antiparallel bilayer of HfS2 on GaS midway between AbbA BaC and AbbA CbA stacking, stacking listed bottom to top, anions in uppercase, layers strained to a common in-plane lattice constant by rev-vdW-DF2 (remark: not checked against measurements; sensitive to the choice of valence shells) → total energy relative to the AbbA BaC-stacked bilayer 5.75 meV per unit cell, spacing of the atomic planes bounding the van der Waals gap 3.156 angstrom
SrTiO₃-based perovskite alloy with 1 Sc on the Ti sublattice and 1 F on the O sublattice per 4 formula units, lowest-energy config. found, stress = 0, SG P1, pseudocubic a ≤ b ≤ c by r2SCAN+rVV10 (remark: this method missed its lab check; functionals disagree on how polar it is; the cell is polar, so this may be a frozen ferroelectric's response; omits the quantum motion that keeps real SrTiO3 non-polar) → soft phonon frequency for polarization along a 98 cm^-1, polar soft-mode frequency ωSM along b 98 cm^-1, soft-mode frequency along the c axis 128 cm^-1, relative weight of the soft mode in the phonon part of the permittivity (E ∥ a) 0.11, b-axis soft-mode contribution normalized to the b-axis ionic dielectric constant 0.41, soft-mode fraction of the ionic dielectric constant along c 0.46
amorphous oxide with a metal composition of In:Ga:Zn = 1:3:6, Ga atom (neighbours O at 1.85, 1.86, 1.88 and 1.89 Å; nearest metal Ga at 2.95 Å; 5.09 Å from the defect) at an O vacancy holding one H (charge 0; as H on metal; the missing O was bonded to 1 Ga and 3 Zn; nearest metals Zn at 1.5 Å, Ga at 2.1 Å, Zn at 2.6 Å, Zn at 3.1 Å and Ga at 3.2 Å) by r²SCAN (remark: a learned potential made the glass; this form is never the stable one in HSE06) → spin-up minus spin-down s-electron count in the atomic PAW sphere 0.001 electrons, p-orbital spin population in the atom's PAW sphere 0.000 electrons, l = 2 spin population in the atom's PAW augmentation sphere 0.001 electrons
gaseous GeHF2, name: difluorogermyl radical by ωB97X-D3(BJ) → Ge–H separation 1.558 angstrom, central atom–ligand distance d(Ge–F) 1.736 angstrom, F–Ge–F valence angle 104 deg, angle F-Ge-H 107 deg
Zr(BH₄)₄(s), molecular crystal, sp. gr. P4̄3m, Z(primitive) = 1 by r2SCAN+rVV10//rev-vdW-DF2 (remark: the same calculation in rev-vdW-DF2 missed its lab check on differences between like compounds; melting and decomposition are ignored; the crystal has an imaginary mode) → common logarithm of the equilibrium vapor pressure in Pa at -25 °C 2.6, common logarithm of the equilibrium vapor pressure in Pa at 25 °C 4.3, common logarithm of the equilibrium vapor pressure in Pa at 75 °C 5.6, T_sub(P_vap = 1 Torr) 238 K
hexagonal tantalum nitride (TaN) (P6̄m2), Si replacing Ta by r²SCAN (remark: not checked against measurements) → dissolution energy of Si with elemental bulk Si and Ta as reference states 4.32 eV
the gas-phase dissociation Se(NEtMe)(OH) → Se(OH) + NEtMe by CCSD(T)//ωB97X-D3(BJ) (remark: not checked against measurements) → bond dissociation energy D_0 2.31 eV
alpha-germanium, substitutional Hf atom by DD-RSH-CAM → nearest-neighbor Hf-Ge distance (charge state 0) 2.64 angstrom, displacement of Hf from the lattice site in charge state 0 2.09 angstrom, nearest-neighbor Hf-Ge distance (charge state -1) 2.64 angstrom, displacement of Hf from the lattice site in charge state -1 2.18 angstrom
amorphous InGaZnO4 of low density (5.24 g/cm³), H atom (of a hydroxyl; nearest O at 0.967 and 2.37 Å; its O has Zn at 1.98 Å (which has 4 O), In at 2.15 Å (5 O), In at 2.31 Å (4 O)) at interstitial H (charge -1; as a hydroxyl; nearest metals Zn at 2.5 Å, In at 2.7 Å, In at 2.7 Å, Zn at 3.1 Å and In at 3.3 Å) by HSE06 on r2SCAN geometries (remark: such values missed their lab check, which had only other elements; a learned potential made the glass; it may ionize in a larger cell; metals trap two of the electrons, and in HSE06 such forms are almost never as stable as charge +1; includes a lasting rearrangement of the glass) → ²H C_Q 0.298 MHz, quadrupole asymmetry parameter η 0.01
rock-salt phase of GaN containing 4.17 at.% Zn (cation basis) and 4.17 at.% O (anion basis), zero external stress, random alloy modelled by one Ga₄₆Zn₂N₄₆O₂ SQS by r²SCAN (remark: not checked against measurements) → a-axis lattice parameter 4.223 angstrom
bcc W(100) roughened by a compact island of about half a monolayer of its own atoms, A = 161 Å² per surface cell by PBEsol + Boltzmann transport (remark: the same calculation in r2SCAN missed its lab check; the bare face reconstructs in this cell) → non-specularity 1 − p of electron scattering (0 if specular) 0.804, thickness-normalized surface resistivity contribution, Δρ·t per surface, thick film 13.91 μΩ cm nm
amorphous oxide with a metal composition of In:Ga:Zn = 1:1:4, O atom (bonded to 3 In and 1 Zn; 3.35 Å from the defect) at an O vacancy (charge +2; the missing O was bonded to 2 In and 2 Zn; nearest metals Zn at 2.4 Å, In at 2.4 Å, In at 2.4 Å, Zn at 2.9 Å and Zn at 3.4 Å) by HSE06 on r2SCAN geometries (remark: such values missed their lab check; a learned potential made the glass) → ¹⁷O quadrupolar coupling constant C_Q -2.59 MHz
alpha-cristobalite SiO₂ (101) surface carrying 4.9 × 10¹⁴ NH₂/cm², band of the antisymmetric Si-N stretch of NH bonded to two Si (one mode per cell) at the reacting site after the step N-H* + SiMe3(NMe2) → N-SiMe3* + HNMe2, 1.6 nm² surface cell by rev-vdW-DF2 (remark: such values missed their lab check in r2SCAN+rVV10; one of several forms of this termination; the product may have lower forms) → ω_harm 933 cm^-1
surface reaction CO₂(a) → CO(a) + O(a) on Ru(0001) at a pre-existing CO coverage of 9.8 nm⁻², supercell area of 1.02 nm² by harmonic transition-state theory on rev-vdW-DF2 (remark: this method missed its lab check on clean surfaces' barriers; the barrier may be too high, as the path starts above the reactants' lowest state) → log10(kf/s⁻¹) at 200 °C 4.4, log10(kf/s⁻¹) at 300 °C 5.6, log10(kf/s⁻¹) at 400 °C 6.5, log10 of the site-normalized backward rate constant in s⁻¹ at unit coverages, 300 °C 0.9
reaction CrO(OH)(g) + e⁻ → CrO⁺(g) + OH⁻(g) + e⁻ by r2SCAN-D4//ωB97X-D3(BJ) (remark: not checked against measurements) → thermodynamic threshold energy at 0 K 11.37 eV
an O vacancy holding one H in amorphous Ga-Zn oxide (Ga:Zn = 1:5) by HSE (remark: a learned potential made the glass; not checked against measurements; the RPA puts such levels lower in energy; some of its traps are shallow in r2SCAN, and may ionise in a larger cell) → standard deviation over sites of the Fermi level at which charge states +1 and -1 have equal formation energy 0.21 eV, standard deviation among sites of the charge-state transition level (+1/-1), after any energetically downhill hop in either charge state 0.21 eV
adsorbed SiH₂I₂ on bare Ir(111), coverage 0.98 per nm², reacted: split into SiH (on Ir), H (on Ir) and 2 × I (on Ir), 1 Si-H and 2 I-Si bonds opened by rev-vdW-DF2 (remark: the same calculation in r2SCAN+rVV10 missed its lab check; other products may be lower) → E_ads for reactive adsorption from the gas phase (negative if exothermic) -4.63 eV
GaN (wurtzite), Lu content 25% of cation sites, 0 GPa, one Ga₃₆Lu₁₂N₄₈ quasirandom supercell, lowest of the unconstrained ferroelectric switching paths found, 48 formula units by HSE06 on r2SCAN+rVV10 geometries → calculated band gap Eg (at the transition state) 2.92 eV
Mo:HfO₂, monoclinic P21/c, with Mo on 12.5% and compensating vacancies on 6.25% of the cation sites, zero external stress, random alloy modelled by one Hf₂₆Mo₄O₆₄ SQS by r²SCAN (remark: not checked against measurements) → shortest lattice parameter of the pseudocubic cell 5.081 angstrom, median of the three pseudocubic lattice parameters 5.155 angstrom, pseudocubic long-axis length 5.323 angstrom
a-SiO₂ (1 OH per 6 Si, Si₃₆O₇₅H₆ supercell), one triplet O2 molecule, in the ring of 7 Si and 7 O atoms forming one cell's bottleneck, centred 2.12 Å from the nearest atom of the undisturbed network, closest approach 2.20 Å (O to H) by r2SCAN on r2SCAN+rVV10 geometries (remark: not checked against measurements; the glass is a bond-switching model; the search can miss sites where the gas takes an electron or reacts) → activation energy for permeation, from the gas phase to the top of the easiest path through the glass 1.23 eV, migration barrier from the lowest-energy site to the highest saddle point on the most favorable path through the glass 1.29 eV
hexagonal NRe₂ (P6₃/mmc), after r2SCAN structural relaxation by LAK → a-axis ρ₀λ figure of merit in the constant-mean-free-path approximation 10.2 ×10⁻¹⁶ Ω m², ρλ along the c axis at constant λ 14.4 ×10⁻¹⁶ Ω m², resistivity times electron mean free path (same λ for all states, from the directional mean of the conductivity) 11.3 ×10⁻¹⁶ Ω m²
gas-phase reaction GeH2Et2 → GeH2Et + Et by CCSD(T)//PBE0-D3(BJ) → bond dissociation enthalpy (BDE) at 298 K 318.4 kJ/mol
gas-phase reaction SiBrCl3 → SiCl3 + Br by r2SCAN-D4//PBE0-D3(BJ) → enthalpy of reaction at 298 K 368.6 kJ/mol
adsorbate-free Mo(110), C atom (bonded to 2 O and C, and to Mo of the surface) of intact adsorbed CF3COOH, adsorbate coverage of 0.89 per nm² by r2SCAN ΔSCF on r2SCAN+rVV10 geometries (remark: its lab check passed, but had no case like this) → C 1s core-level binding energy relative to EF (calibrated against one experimental peak) 286.65 eV